DFT results

- CsZnP (P63/mmc): DFT-r2SCAN magnetic moment 0.00 μB/atom
- ordered Ga₀.₇₅Al₀.₂₅Bi (P-43m, #215): DFT-HSE06 magnetic moment 0.00 μB/atom
- SrHfGeO₅ (C2/c, #15): PBE0 magnetic moment 0.00 μB/atom
- ScRh3 (Pm-3m): DFT-r2SCAN magnetic moment 0.00 μB/atom
- bismuth indium telluride BiInTe (Pnma, #62): r²SCANh magnetic moment 0.00 μB/atom
- SrAl2As2O7 (R-3c): DFT-r2SCAN magnetic moment 0.00 μB/atom
- ordered AgAlTe₀.₅Se₁.₅ (C2, #5): r²SCAN+rVV10 magnetic moment 0.00 μB/atom
- barium zinc arsenide BaZn₂As₂ (Pnma, #62): HSE06+D3 magnetic moment 0.00 μB/atom